First-principles data

r2SCAN+rVV10 gives As-for-Se substitution in a freestanding 1T-phase ZrSe2 monolayer (remark: depends on the cell's size; a lower bound, as the guest's own compounds aren't counted; not checked against measurements) an E_f(q = 0), Zr-rich, μ_As = μ(solid As) of 0.10 eV and an E_f(q = 0), Se-rich, μ_As = μ(solid As) of 2.34 eV.
rev-vdW-DF2 predicts that Al(N(CH3)2)2Cp adsorbed on Al-terminated γ-TiAl(110) (remark: this method missed its lab check on binding energies) has a harmonic free energy of adsorption at 10 Pa and 200 °C of -0.94 eV, a harmonic free energy of adsorption at 10 Pa and 300 °C of -0.60 eV and a harmonic free energy of adsorption at 10 Pa and 400 °C of -0.26 eV.